Formula; Method; d(Ga-S) to the leaving ligand in the reactant [angstrom]; Summed Wiberg-Mayer bond order to the departing ligand; Relaxed bond force constant k_relaxed for the bond that dissociates [N/m]; QTAIM charge of the leaving ligand in the reactant [e]; ΔE_elec for dissociation into unrelaxed fragments [kJ mol⁻¹]
the gas-phase reaction GaMe2(SH) → GaMe2 + SH; PBE0-D3(BJ); 2.211; 1.09; 195; -0.51; 384